Computed values

cubic Y2O3 (Ia-3), copper replacing yttrium, charge +1, spin 1/2, on the Y site with 6 O at a mean 2.28 Å, about C1 symmetry, nucleus: Y with 6 O at 2.21 to 2.37 Å, 2.37 Å from the atom with the most spin by r2SCAN on HSE06 geometries (remark: hardly checked against measurements for such a metal; the isotropic part lacks core polarization) → A_iso(⁸⁹Y) 5.27 MHz, anisotropic ⁸⁹Y hyperfine parameter b (A∥ = a + 2b) 0.21 MHz